WPd<sub>2</sub> [Immm]
functional: PET-MAD-S 1.6 (machine-learned potential)
lowest optical phonon frequency at Γ (imaginary shown as negative): 119.4 cm⁻¹

Mg4HgZnO6 [P-3m1]
functional: HSE06
strong-absorption edge at α = 10 × 10⁴ cm⁻¹: 3.545 eV
reflectance at 589 nm: 10.60 %
589 nm refractive index: 1.966
extinction coefficient κ (λ = 589 nm): 0.000
193 nm refractive index: 1.982
extinction coefficient κ (λ = 193 nm): 0.393

SrZnInGa<sub>2</sub> [C2]
functional: PET-OMat-S (machine-learned potential)
atomic volume: 23.2 Å³ per atom

MgZn<sub>2</sub>Se<sub>3</sub> [P3m1]
functional: optB86b-vdW
effective mass of electrons: 0.11 m₀

Sn<sub>3</sub>Si<sub>5</sub> [I-42m]
functional: PBEsol
calculated lowest direct band-gap energy E<sub>dir</sub>: 0.587 eV

C<sub>2</sub>GeSi<sub>7</sub> [R3m]
functional: SevenNet-0 (machine-learned potential)
lowest optical phonon frequency at Γ (imaginary shown as negative): 64.57 cm⁻¹

Zr2InN [P63/mmc], +1.5% uniaxial strain along [0001]
functional: PET-OMat-S (machine-learned potential)
lowest optical phonon frequency at Γ (imaginary shown as negative): 61.04 cm⁻¹

In<sub>2</sub>PAs [Pmn2<sub>1</sub>]
functional: HISS
calculated lowest direct band-gap energy E<sub>dir</sub>: 1.144 eV